a MoSi2 (101)/W2C (101) junction was studied in r²SCAN+rVV10, where its separation work equals 3.84 J m-2, its minimum atom–atom distance between film and substrate equals 1.97 Å and its Φ(film) − Φ(substrate) equals 0.56 eV.
Within hybrid DFT (HSE06), I-42d AgInS2(101) on I-42d AgAlSe2(101) (remark: not checked against measurements) is found to have a valence band offset (film relative to the substrate) of -0.08 eV and a conduction band offset (film relative to the substrate) of -0.94 eV.
HfGa3 on 4H-SiC(0001) was studied in DFT (r2SCAN), where its interfacial energy equals 1.59 J m-2.
the TaSi2/ZnS (110) interface was studied in DFT (r2SCAN), where its interfacial energy equals 1.45 J m-2.
Within r²SCAN+rVV10, I-42d CuGaSe2(110) on F-43m AlAs(110) (remark: this method missed its lab check) is found to have a conduction band offset (film relative to the substrate) of -0.59 eV.
Within r²SCAN+rVV10 with HSE06 band edges, the Ag3PO4 (110)/InGaAs2 (100) [zincblende (110)] heterojunction is found to have a valence band offset (film relative to the substrate) of -0.75 eV and a conduction band offset (film relative to the substrate) of 0.46 eV.
Within r²SCAN+rVV10 with HSE06 band edges, a monoclinic MoO2 (10-1)/HfSe3 (001) Schottky contact (remark: this method failed a lab check: a barrier's change between two metals on one substrate) is found to have a Schottky barrier to the conduction band of 0.81 eV and a Schottky barrier to the valence band of 0.02 eV.
the β-Al1.25In0.25Ga0.5O3/β-Ga0.75Al1.25O3 heterojunction, coherently strained to (−201)-oriented β-Al0.75Ga1.25O3 was studied in a dielectric-dependent hybrid+SOC (remark: this method failed a lab check: barrier for holes), where its valence band offset (first layer relative to the second layer) equals 0.255 eV.
CoSi on 4H-SiC(0001) was studied in r²SCAN with HSE06 band edges (remark: this method failed its lab check), where its Schottky barrier to the conduction band equals 1.24 eV and its Schottky barrier to the valence band equals 1.89 eV. In experiments on CoSi on SiC (α), the Schottky barrier for electrons is 1.05 eV (n-type, polycrystalline silicide contact).
GaAs/In0.625Al0.375As0.1875P0.8125 on GaAs(001) was studied in HSE06+SOC, where its conduction band offset (second layer relative to the first layer) equals 0.285 eV, its valence band offset (first layer relative to the second layer) equals 0.452 eV, its computed Eg(first layer) equals 1.304 eV and its computed Eg(second layer) equals 2.042 eV.
a SmSF (001)/InP (100) junction was studied in r²SCAN+rVV10, where its separation work equals 0.30 J m-2, its minimum atom–atom distance between film and substrate equals 2.93 Å and its interfacial dipole equals 0.26 eV.
crystalline HfMo in contact with amorphous HfO2, with 4.5 O/nm² at the interface was studied in DFT (r2SCAN) (remark: a learned potential made the glass; this method failed its lab check), where its effective work function of the metal on the dielectric equals 3.715 eV.